Calculated properties

Compound & Space group & System & Method & Remark & E$_{surf}$ [J/m²] & experimental value \\
\hline
RuCoNiCu & I-4m2 & (100) surface, 5.3 Å film & LDA & doubtful: it includes the strain energy of another functional's geometry & 2.9 & - \\
Mg2Pt3O8 & R-3m & (0001) surface, 14.5 Å film & PBE & doubtful: it includes the strain energy of another functional's geometry & 0.7 & - \\
(10$\bar{1}$0) AuCuIn$_{2}$ surface & P$\bar{3}$m1, #164 & film thickness 7.3 Å & PBEsol & - & 0.8 & - \\
(11$\bar{2}$0) ordered Hg$_{0.5}$Zn$_{0.5}$Se$_{0.5}$Te$_{0.5}$ surface & R3m, #160 & film thickness 4.3 Å & PBEsol & - & 0.2 & - \\
NbAs2 & C2/m & (100) surface, 12.1 Å film & PBEsol & doubtful: it includes the strain energy of another functional's geometry & 1.7 & - \\
(001) CoB surface & Pnma, #62 & film thickness 7.8 Å & MACE-MPA-0 (machine-learned potential) & - & 2.6 & - \\
sodium scandium silver oxide (NaSc2AgO4) & C2/m & (010) slab, film 6.4 angstroms in thickness & LDA & doubtful: it includes the strain energy of another functional's geometry & 1.4 & - \\
(11$\bar{2}$0) BaPbSSe surface & R3m, #160 & film thickness 9.0 Å & PBE & - & 0.4 & - \\
TiS & P-6m2 & (11-20) surface, 6.5 Å film & SevenNet-0 (machine-learned potential) & - & 1.0 & - \\
(11$\bar{2}$0) InAlO$_{3}$ surface & R3c, #161 & film thickness 10.3 Å & SevenNet-l3i5 (machine-learned potential) & - & 1.2 & - \\
(001) OsSbSe surface & P2$_{1}$/c, #14 & film thickness 8.9 Å & PET-OMAD-S (machine-learned potential) & - & 1.2 & - \\
(110) Ti$_{2}$AuCu surface & P4mm, #99 & film thickness 6.8 Å & PET-OMAD-S (machine-learned potential) & - & 1.8 & - \\
(110) LiPd$_{2}$Sn surface & Fm$\bar{3}$m, #225 & film thickness 8.9 Å & LDA & doubtful: it includes the strain energy of another functional's geometry & 1.1 & - \\
(11$\bar{2}$0) GaAlO$_{3}$ surface & R$\bar{3}$, #148 & film thickness 9.9 Å & PBE & - & 1.6 & - \\
LaAu & Cmcm & (010) surface, 5.7 Å film & PBEsol & - & 0.8 & - \\
(001) Ba$_{2}$MnO$_{3}$ surface & C2/c, #15 & film thickness 19.0 Å & PBE & not the ground state & 0.6 & - \\
alpha-MoB2 & P6/mmm & (11-20) surface, 4.5 Å film & r2SCAN+rVV10 & doubtful: it includes the strain energy of another functional's geometry & 2.6 & - \\
(111) CuAu$_{3}$ surface & Pm$\bar{3}$m, #221 & film thickness 9.2 Å & PBE & doubtful: it includes the strain energy of another functional's geometry & 1.0 & - \\
wurtzite AlP & P63mc & (10-10) surface, 10.0 Å film & PBEsol+D3 & doubtful: it includes the strain energy of another functional's geometry & 1.0 & - \\
rock-salt ZrN & Fm-3m & (001) surface, 9.2 Å film & LDA & doubtful: it includes the strain energy of another functional's geometry & 2.0 & - \\
(110) chalcopyrite CuInTe$_{2}$ surface & - & film thickness 6.7 Å & SevenNet-l3i5 (machine-learned potential) & - & 0.2 & - \\
(0001) hcp Ag surface & - & film thickness 9.7 Å & WC & doubtful: it includes the strain energy of another functional's geometry & 1.0 & Ag (Fm-3m): mean surface energy = 1.12 J/m² (polycrystal) \\
(0001) InCu$_{3}$O$_{2}$ surface & R$\bar{3}$m, #166 & film thickness 9.7 Å & PBE+U & doubtful: it includes the strain energy of another functional's geometry & 0.2 & - \\
(001) AgCuSn surface & I4/mmm, #139 & film thickness 19.2 Å & PBE & - & 0.4 & - \\
(11$\bar{2}$0) MgGeN$_{2}$ surface & P3m1, #156 & film thickness 8.0 Å & PBE+D3 & doubtful: it includes the strain energy of another functional's geometry & 1.4 & - \\
SrCa & P4/mmm & (110) surface, 11.5 Å film & PET-OMAD-S+D3(BJ) (machine-learned potential) & - & 0.5 & - \\
(11$\bar{2}$0) FePdSi$_{4}$ surface & R$\bar{3}$m, #166 & film thickness 5.6 Å & LDA & doubtful: it includes the strain energy of another functional's geometry & 1.7 & - \\
(010) CoPtNi surface & Imm2, #44 & film thickness 5.4 Å & PBEsol & - & 2.6 & - \\
Al4P2AsSb & Cm & (010) surface, 10.1 Å film & PBE+D3(BJ) & doubtful: it includes the strain energy of another functional's geometry & 0.9 & - \\
(100) TaMo surface & Cmmm, #65 & film thickness 8.0 Å & PBE & doubtful: it includes the strain energy of another functional's geometry & 3.2 & - \\
(010) CrFeTe$_{2}$ surface & Imm2, #44 & film thickness 17.1 Å & PET-OMat-S (machine-learned potential) & - & 0.7 & - \\
(111) Fe surface & Fm$\bar{3}$m, #225 & film thickness 9.8 Å & SCAN & doubtful: it includes the strain energy of another functional's geometry & 3.0 & Fe (phase not stated): mean surface energy = 2 J/m² (at elevated temperature) \\